Compound & System & Method & Remark & Isotropic ²⁷Al hyperfine coupling a [MHz] & Axial ²⁷Al hyperfine coupling b (A∥ = a + 2b) [MHz] \\
\hline
aluminium nitride & yttrium-for-aluminum substitution complexed with a carbon-for-nitrogen substitution, charge 0, spin 1/2, about C3v symmetry, nucleus: Al with 3 N at 1.88 to 1.89 Å and 1 C at 1.94 Å, 1.94 Å from the atom with the most spin, mean of 3 alike & HSE & the isotropic part lacks core polarization & -28.9 & 1.34 \\